DFT results

Crystal & Symmetry & Theory & Magnetic moment [Bohr magnetons per atom] \\
\hline
Fe$_5$Ir & Cmmm, no. 65 & r2SCAN meta-GGA & 2.4 \\